DFT results

1. SrPd2GeSb [P4/nmm]: DFT-r2SCAN reflectance (450 nm) 34 %, reflectance (550 nm) 63 %, reflectance (633 nm) 66 %, reflectance (650 nm) 66 %
2. monoclinic Ni2Rh2Zn [C2/m, #12]: DFT-r2SCAN reflectance (450 nm) 65 %, reflectance (550 nm) 69 %, reflectance (633 nm) 70 %, reflectance (650 nm) 70 %
3. cubic ZrMoMn4 [F-43m, #216]: DFT-r2SCAN reflectance (450 nm) 56 %, reflectance (550 nm) 55 %, reflectance (633 nm) 56 %, reflectance (650 nm) 57 %
4. tetragonal Ta2WBe2 [P4/mbm, #127]: DFT-r2SCAN reflectance (450 nm) 48 %, reflectance (550 nm) 46 %, reflectance (633 nm) 51 %, reflectance (650 nm) 53 %